[HSE06+rVV10 on r²SCAN+rVV10 geometries] isolated Al atom on defective free-standing ML InSe (one V_Se, upper face) (remark: not checked against measurements; a trap on the path costs more to leave; from below, a trap on the path costs more to leave): barrier to pass through the sheet from where it lands (from above) = 1.00 eV, barrier to pass through the sheet from where it lands (from below) = 0.94 eV
[rev-vdW-DF2 on r²SCAN+rVV10 geometries] Y adatom on suspended graphene with a V4 vacancy (a C atom plus its three nearest neighbours) (remark: not checked against measurements; a trap on the path costs more to leave; leaving the opening costs more): barrier to pass through the sheet from where it lands = 0.12 eV
[RPBE on r²SCAN+rVV10 geometries] Fe single atom on pristine 1T-phase TiS2 monolayer, free-standing (remark: not checked against measurements): barrier to pass through the sheet from where it lands = 1.84 eV
[r²SCAN+rVV10] one Ti atom on free-standing pristine monolayer GaSe (remark: not checked against measurements; a trap on the path costs more to leave; the highest hop lies on one face, not in the crossing): barrier to pass through the sheet from where it lands = 0.02 eV
[rev-vdW-DF2 on r²SCAN+rVV10 geometries] Ag single atom on pristine 1T-phase SnS2 monolayer, free-standing (remark: not checked against measurements): barrier to pass through the sheet from where it lands = 2.52 eV
[rev-vdW-DF2 on r²SCAN+rVV10 geometries] one Li atom on free-standing pristine monolayer 1H-MoS2, at 2% biaxial tension (remark: not checked against measurements; the saddle is unconfirmed; assumes that the spin changes freely): barrier to pass through the sheet from where it lands = 4.01 eV
[r²SCAN+rVV10] one Mn atom on free-standing pristine monolayer GaSe (remark: not checked against measurements; a trap on the path costs more to leave): barrier to pass through the sheet from where it lands = 0.67 eV
[rev-vdW-DF2 on r²SCAN+rVV10 geometries] one Cu atom on free-standing single-layer h-BN with a tetravacancy (one N and its three neighbours) where O replaces each of the 6 rim atoms (remark: not checked against measurements): barrier to pass through the sheet from where it lands = 0.50 eV
[RPBE on r²SCAN+rVV10 geometries] free-standing defect-free graphene with one Co adatom, at 4% biaxial tensile strain (remark: not checked against measurements): barrier to pass through the sheet from where it lands = 4.97 eV
[HSE06+rVV10 on r²SCAN+rVV10 geometries] Ga (single atom) / free-standing pristine 1L GaSe (remark: not checked against measurements): barrier to pass through the sheet from where it lands = 1.52 eV
[HSE06+rVV10 on r²SCAN+rVV10 geometries] one Li adatom on freestanding perfect 1H-WSe2 monolayer with the in-plane lattice expanded by 4% biaxially (remark: not checked against measurements): barrier to pass through the sheet from where it lands = 2.24 eV
[rev-vdW-DF2 on r²SCAN+rVV10 geometries] one Cs atom on free-standing graphene with a trivacancy (remark: not checked against measurements): barrier to pass through the sheet from where it lands = 5.78 eV
[RPBE on r²SCAN+rVV10 geometries] Sr (single atom) / free-standing pristine 1L InSe (remark: not checked against measurements; may not be converged; a trap on the path costs more to leave): barrier to pass through the sheet from where it lands = 1.29 eV
[r²SCAN+rVV10] free-standing h-BN monolayer with one B vacancy and one Cr adatom, at 6% biaxial tensile strain (remark: not checked against measurements; leaving the opening costs more): barrier to pass through the sheet from where it lands = 0.47 eV
[RPBE on r²SCAN+rVV10 geometries] Rh adatom on a free-standing 1T-PtS2 monolayer containing a single top-layer S vacancy (remark: not checked against measurements): barrier to pass through the sheet from where it lands (from above) = 2.47 eV, barrier to pass through the sheet from where it lands (from below) = 1.91 eV
[HSE06+rVV10 on r²SCAN+rVV10 geometries] Au adatom on a free-standing 1T-TiS2 monolayer containing a single top-layer S vacancy (remark: not checked against measurements): barrier to pass through the sheet from where it lands (from above) = 2.43 eV, barrier to pass through the sheet from where it lands (from below) = 1.01 eV